{"compound": "amorphous InGaZnO4 of low density (4.75 g/cm³)", "system": "O atom (bonded to 1 Ga and 2 Zn; 3.84 Å from the defect) at interstitial H (charge -1; as a hydroxyl; nearest metals Zn at 2.4 Å, Zn at 2.4 Å, Zn at 2.5 Å, Zn at 2.5 Å and Ga at 2.6 Å)", "method": "DFT-r2SCAN", "remark": "such values missed their lab check; a learned potential made the glass; it may ionize in a larger cell; metals trap two of the electrons, and in HSE06 such forms are almost never as stable as charge +1", "¹⁷O QCC (C_Q) [MHz]": 5.07, "quadrupolar asymmetry parameter η_Q": 0.22}